Formula  System  Functional  Remark  Thermochemical reaction threshold ΔE(0 K) [eV]
the gas-phase dissociative electron attachment e⁻ + GeMe2(NMe2) → GeMe2 + NMe2⁻  -  r2SCAN-D4//ωB97X-D3(BJ)  not checked against measurements; a structure keeps a stray imaginary mode  1.63
dissociative electron ionisation of an isolated BrF$_4$ molecule giving neutral BrF$_3$, F⁺ and 2 outgoing electrons  -  ωB97M-V//ωB97X-D3(BJ)  not checked against measurements  18.50
electron-impact ion-pair formation from gas-phase PHBr giving PH⁺ and Br⁻  -  B2GP-PLYP-D3(BJ)//ωB97X-D3(BJ)  not checked against measurements  9.50
the gas-phase dissociative electron attachment e⁻ + RuHF → RuF⁻ + H  -  r2SCAN-D4//ωB97X-D3(BJ)  not checked against measurements; a ground state's spin is unsure  1.41
the gas-phase dissociative ionization e⁻ + CHF2Br → CHFBr⁺ + F + 2 e⁻  -  r2SCAN-D4//ωB97X-D3(BJ)  -  13.30
ion-pair production in the gas phase (e + NbO(OH)3 → NbO(OH)2⁺ + OH⁻ + e)  -  r2SCAN-D4//ωB97X-D3(BJ)  not checked against measurements  11.02
gas-phase dissociative ionization e⁻ + HfCl(NMe2)2 → Hf(NMe2)2⁺ + Cl + 2 e⁻  -  ωB97M-V//ωB97X-D3(BJ)  not checked against measurements  11.01
gas-phase OH⁺ formation via e⁻ + IrCl(OH) → IrCl + OH⁺ + 2e⁻  -  r2SCAN-D4//ωB97X-D3(BJ)  not checked against measurements  16.98
the gas-phase dissociative ionization e⁻ + SiCl2(OH) → SiCl2⁺ + OH + 2 e⁻  -  r2SCAN-D4//ωB97X-D3(BJ)  not checked against measurements  13.07
the gas-phase dissociative electron attachment e⁻ + SbO2F → SbOF + O⁻  -  B2GP-PLYP-D3(BJ)//ωB97X-D3(BJ)  not checked against measurements  0.65
gas-phase dissociative electron attachment e⁻ + ZrCp(OH)2 → ZrCp(OH)⁻ + OH  -  B2GP-PLYP-D3(BJ)//ωB97X-D3(BJ)  not checked against measurements; a ground state's spin is unsure  5.28
process ZnBr(g) + e⁻ → Zn⁺(g) + Br(g) + 2e⁻  -  PBE0-D3(BJ)//ωB97X-D3(BJ)  not checked against measurements  11.05
dissociative attachment (e + V(OH) → OH⁻ + V, gas phase)  -  ωB97M-V//ωB97X-D3(BJ)  not checked against measurements; a ground state's spin is unsure  2.59
the gas-phase dissociative ionization e⁻ + CF3CH=CHF → CF3CHCF⁺ (rearranged) + H + 2 e⁻  parent molecule: (E)-1,3,3,3-tetrafluoropropene  r2SCAN-D4//ωB97X-D3(BJ)  -  11.48
the gas-phase dissociative ionization e⁻ + GeH2(tBu) → GeH2⁺ (as loosely held pieces) + tBu + 2 e⁻  -  ωB97M-V//ωB97X-D3(BJ)  not checked against measurements  10.46
gas-phase ion-pair formation e⁻ + HfCl3(StBu) → HfCl2(StBu)⁺ (rearranged) + Cl⁻ + e⁻  -  r2SCAN-D4//ωB97X-D3(BJ)  not checked against measurements  8.09
gas-phase dissociative electron attachment e⁻ + ZrCp(NMe2)3 → ZrCp(NMe2)2⁻ + NMe2  -  B2GP-PLYP-D3(BJ)//ωB97X-D3(BJ)  not checked against measurements; a ground state's spin is unsure  3.56
reaction BF(OH$_2$)(g) + e⁻ → BF⁺(g) + H$_2$O(g) + 2e⁻  -  B2GP-PLYP-D3(BJ)//ωB97X-D3(BJ)  not checked against measurements; the neutral has a lower form  10.92
dissociative electron attachment to gas-phase SnF$_3$ yielding F⁻ and SnF$_2$  -  r2SCAN-D4//ωB97X-D3(BJ)  not checked against measurements  -0.50
gas-phase SH⁺ formation via e⁻ + Ge(SH)$_3$ → Ge(SH)$_2$ + SH⁺ + 2e⁻  -  CCSD(T)//ωB97X-D3(BJ)  not checked against measurements  11.63
gas-phase dissociative electron attachment e⁻ + HNsBu2 → CH3CH2CHNHCH(CH3)CH2CH3 + CH3⁻  parent molecule: di-sec-butylamine  PBE0-D3(BJ)//ωB97X-D3(BJ)  not checked against measurements  3.34
gas-phase dissociative ionization e⁻ + RuMe4 → RuMe3⁺ + CH3 + 2 e⁻  -  r2SCAN-D4//ωB97X-D3(BJ)  not checked against measurements  9.80
gas-phase dissociative electron attachment e⁻ + AlMe(SH) → Al(SH)⁻ + CH3  -  ωB97M-V//ωB97X-D3(BJ)  not checked against measurements  1.42
dissociative electron ionisation of an isolated HNSi molecule giving neutral SiN, H⁺ and 2 outgoing electrons  parent molecule: iminosilylene  B2GP-PLYP-D3(BJ)//ωB97X-D3(BJ)  not checked against measurements  19.11